DFT results

Within HSE, BaO₂ [No. 71] is found to have a calculated VBM–CBM gap of 4.01 eV. Within BEEF-vdW, CuHf₄P [No. 124] is found to have a calculated VBM–CBM gap of 0.00 eV. Within LDA, the (100) face of FeMnCaGe₂ [No. 119] (film thickness 3.9 Å) is found to have a calculated VBM–CBM gap of 0.00 eV. A two-dimensional structure of SnPbSe₂ [No. 160] (4-layer stack) was studied in HSE, where its calculated VBM–CBM gap equals 0.00 eV. Within LDA, Cd₂Cu₄Si₂Te₃Se₅ [No. 8] is found to have a calculated VBM–CBM gap of 0.00 eV. Within HISS, the (111) surface of Sc2CrH6 [Fm-3m] (11.2 Å film) is found to have a calculated VBM–CBM gap of 1.92 eV. The (100) face of RhWNb₆ [No. 139] (film thickness 6.8 Å) was studied in HSE12, where its calculated VBM–CBM gap equals 0.00 eV. SnTa₂Te₆ [No. 12] was studied in HSE, where its calculated VBM–CBM gap equals 0.00 eV. Within HSE, a (101̄0) surface slab of Ni₃Ti₃GeSi₂ (approximately 10 Å thick, indexed in the ordered unit cell, with V on the outermost Si sites) is found to have a calculated VBM–CBM gap of 0.00 eV. Within HISS, the (010) face of CdMgSSe [No. 8] (film thickness 6.3 Å) is found to have a calculated VBM–CBM gap of 3.69 eV. The (100) face of matlockite-type YOCl (film thickness 7.7 Å) was studied in HSE06@PBE, where its calculated VBM–CBM gap equals 6.01 eV. The (101̄0) face of InHf₅ [No. 189] (film thickness 18.8 Å) was studied in HSE, where its calculated VBM–CBM gap equals 0.00 eV. The (101) face of Mg₃Ge₂ [No. 96] (film thickness 9.9 Å) was studied in r2SCAN+SOC, where its calculated VBM–CBM gap equals 0.00 eV. Within HSE, the (110) face of GaAgPtMg [No. 216] (film thickness 6.7 Å) is found to have a calculated VBM–CBM gap of 0.00 eV. The (100) face of Al₅Zn₂Ba [No. 71] (film thickness 4.2 Å) was studied in HSE, where its calculated VBM–CBM gap equals 0.00 eV. A (0001) surface slab of Pd₆La₂P (approximately 11 Å thick, indexed in the ordered unit cell, with Pt on the outermost Pd sites) was studied in WC, where its calculated VBM–CBM gap equals 0.00 eV.